First-principles data

Within r2SCAN-D4/SMD//B3LYP-D4, the aqueous cleavage of the Si-O bond of Si(C3H7)(OH)2-OSiH3 (a cluster model of a low-k film or a silane's monolayer) by water (model with 3 extra explicit waters, reacting associatively in pure water) (remark: this method missed its lab check; in ωB97M-V/SMD it lies below a neighboring minimum, so is no barrier from that side) is found to have a free energy of TS1 with respect to the isolated reactants at 25 °C (Si–O formation with 2 H transfers) of 86.9 kJ mol⁻¹.
Si-O scission by HF with H3O⁺ (aqueous, HSQ cluster model SiH3-OSiH3) (3 more waters included explicitly, 1 mol dm⁻³ etchant with its components already associated, proceeds associatively) was studied in ωB97M-V/C-PCM//B3LYP-D4 (remark: this method missed its lab check; in ωB97M-V/SMD it lies below a neighboring minimum, so is no barrier from that side), where its free energy of TS1 with respect to the isolated reactants at 25 °C (Si–F formation with 2 H transfers) equals 63.4 kJ mol⁻¹ and its Gibbs free energy of the second transition state (H transfer) relative to the separated reactants at 25 °C equals 58.8 kJ mol⁻¹.
the hydrolysis of the Ge-Ge bond in GeF3-GeH3 (a cluster model of germanium) in aqueous solution (model with 3 extra explicit waters, reacting associatively in pure water) was studied in ωB97M-V/C-PCM//B3LYP-D4 (remark: this method missed its lab check; no saddle was found, so a constrained structure stands in for it), where its free energy of the Ge–O bond-forming transition state TS1 relative to the isolated reactants at 25 °C equals 27.1 kJ mol⁻¹.
Within LC-ωPBE-D3(BJ)/SMD//B3LYP-D4, the aqueous Si(SiH3)F2-H + OH⁻ reaction (Si-H cleavage, Si cluster model) (3 additional explicit water molecules, 1 M etchant, associative mechanism) (remark: this method missed its lab check; no saddle was found, so a constrained structure stands in for it; in ωB97M-V/SMD it lies below a neighboring minimum, so is no barrier from that side) is found to have a free energy of TS1 (Si–O formation with H transfer) relative to the isolated reactants at 25 °C of 34.9 kJ mol⁻¹.
Si-Cl hydrolysis of Si(SiH3)3-Cl by H2O (halogen-etched Si cluster model, aqueous) (model with 3 extra explicit waters, reacting associatively in pure water) was studied in r2SCAN-D4/SMD//B3LYP-D4 (remark: this method missed its lab check; no saddle was found, so a constrained structure stands in for it), where its free energy of the Si–O bond-forming transition state TS1 relative to the isolated reactants at 25 °C equals 27.2 kJ mol⁻¹.
Within LC-ωPBE-D3(BJ)/SMD//B3LYP-D4, the aqueous cleavage of the Si-H bond of Si(SiH3)(CH3)(OH)-H (a cluster model of silicon with carbon) by F⁻ (3 further explicit waters, etchant at 1 mol/L, associative path) (remark: this method missed its lab check; in ωB97M-V/SMD it lies below a neighboring minimum, so is no barrier from that side) is found to have a free energy of the Si–F bond-forming transition state TS1 relative to the isolated reactants at 25 °C of 49.5 kJ mol⁻¹ and a TS3 free energy referenced to the free reactants (H transfer, 25 °C) of 77.3 kJ mol⁻¹.
Within LC-ωPBE-D3(BJ)/SMD//B3LYP-D4, Si–O bond cleavage in Si(OSiH3)(OH)2-OSiH3 (a cluster model of SiO2) by H3PO4 in aqueous solution (3 additional explicit water molecules, 1 M etchant, associative mechanism) (remark: this method missed its lab check; in ωB97M-V/SMD it lies below a neighboring minimum, so is no barrier from that side) is found to have a free energy of TS1 (Si–O formation with H transfer) relative to the isolated reactants at 25 °C of 56.4 kJ mol⁻¹ and a Gibbs free energy of TS3 (Si-O bond cleavage) relative to the separated reactants at 25 °C of 55.9 kJ mol⁻¹.
Si–Ge bond cleavage in SiH2(GeH3)-GeH3 (a cluster model of SiGe) by HCl in aqueous solution (direct mechanism with no adduct intermediate, 3 additional explicit waters, preformed etchant complex at 1 mol/L) was studied in ωB97M-V/C-PCM//B3LYP-D4 (remark: this method missed its lab check; no saddle was found, so a constrained structure stands in for it), where its G(TS1) − G(separated reactants) for Si-Cl formation and Si-Ge cleavage at 25 °C equals 117.9 kJ mol⁻¹.
Within LC-ωPBE-D3(BJ)/SMD//B3LYP-D4, the aqueous cleavage of the Ge-Ge bond of Ge(GeH3)F2-GeH3 (a cluster model of germanium) by OH⁻ (3 further explicit waters, etchant at 1 mol/L, associative path) (remark: this method missed its lab check; no saddle was found, so a constrained structure stands in for it; in ωB97M-V/SMD it lies below a neighboring minimum, so is no barrier from that side) is found to have a free energy of the Ge–O bond-forming transition state TS1 relative to the isolated reactants at 25 °C of 31.0 kJ mol⁻¹.
the aqueous cleavage of the Si-C bond of Si(OH)3-CH2Cl (a cluster model of a low-k film, as made or after a plasma) by water (model with 3 extra explicit waters, reacting associatively in pure water) was studied in ωB97M-V/SMD//B3LYP-D4 (remark: this method missed its lab check; in ωB97M-V/SMD it lies below a neighboring minimum, so is no barrier from that side), where its free energy of the Si–O bond-forming transition state TS1 relative to the isolated reactants at 25 °C equals 53.1 kJ mol⁻¹.
the aqueous cleavage of the Ge-Ge bond of Ge(GeH3)F2-GeH3 (a cluster model of germanium) by F⁻ (3 further explicit waters, etchant at 1 mol/L, associative path) was studied in r2SCAN-D4/SMD//B3LYP-D4 (remark: this method missed its lab check; no saddle was found, so a constrained structure stands in for it), where its free energy of the Ge–F bond-forming transition state TS1 relative to the isolated reactants at 25 °C equals 30.9 kJ mol⁻¹.
Within LC-ωPBE-D3(BJ)/SMD//B3LYP-D4, the wet-etch step in which aqueous H2PO4⁻ breaks the W-O bond of the WO3 cluster model WO2(OH)-OWO2OH (with 3 extra explicit water molecules and 1 M etchant, route where the new group first attaches to the metal) (remark: this method missed its lab check; in ωB97M-V/SMD it lies below a neighboring minimum, so is no barrier from that side; includes the metal's uptake of water; the metal may hold too few waters; forms with a further bridge, which can be much lower, were left out) is found to have a free energy of TS1 (W–O formation with H transfer) relative to the isolated reactants at 25 °C of -33.4 kJ mol⁻¹.
the aqueous cleavage of the Si-O bond of Si(CH(CH3)2)(OH)2-OSiH3 (a cluster model of a low-k film or a silane's monolayer) by acid hydrolysis with H3O⁺ (3 additional explicit water molecules, 1 M etchant, associative mechanism) was studied in ωB97M-V/SMD//B3LYP-D4 (remark: this method missed its lab check; in ωB97M-V/SMD it lies below a neighboring minimum, so is no barrier from that side; probably too high, as the hydronium must stay beside the bond), where its free energy of TS1 with respect to the isolated reactants at 25 °C (Si–O formation with 2 H transfers) equals 94.0 kJ mol⁻¹ and its free-energy change from the separated reactants to the second transition state (Si–O bond scission accompanied by hydrogen transfer) at 25 °C equals 91.2 kJ mol⁻¹.
Within PBE0-D3(BJ)/SMD//B3LYP-D4, Ge-Si bond breaking by F⁻(aq) in SiGe modeled as a Ge(GeH3)2(OH)-SiH3 cluster (direct mechanism with no adduct intermediate, 3 additional explicit waters, etchant concentration 1 mol/L) (remark: this method missed its lab check; no saddle was found, so a constrained structure stands in for it) is found to have a G(TS1) − G(separated reactants) for Ge-F formation and Ge-Si cleavage at 25 °C of 140.6 kJ mol⁻¹.
Within ωB97M-V/C-PCM//B3LYP-D4, the oxidation of the Si–H bond in the silicon cluster model SiH(SiH3)2–H by HO2⁻ in aqueous solution (1 further explicit water, etchant at 1 mol/L, multistep oxidation) (remark: this method missed its lab check; in ωB97M-V/SMD it lies below a neighboring minimum, so is no barrier from that side; with so few waters the separated reactants lie too high, so the etchant seems too reactive) is found to have a free energy of the Si–O bond-forming transition state TS1 relative to the isolated reactants at 25 °C of 11.0 kJ mol⁻¹.
neutral aqueous hydrolysis of Si(OH)3–OSiH3 (a cluster mimicking SiO2) at the Si–O bond (model with 6 extra explicit waters, reacting associatively in pure water) was studied in LC-ωPBE-D3(BJ)/SMD//B3LYP-D4 (remark: this method missed its lab check; in ωB97M-V/SMD it lies below a neighboring minimum, so is no barrier from that side), where its free energy of TS1 (Si–O formation with H transfer) relative to the isolated reactants at 25 °C equals 61.9 kJ mol⁻¹, its Gibbs free energy of the second transition state (H transfer) relative to the separated reactants at 25 °C equals 72.5 kJ mol⁻¹ and its Gibbs free energy of TS3 (Si-O bond cleavage) relative to the separated reactants at 25 °C equals 73.0 kJ mol⁻¹.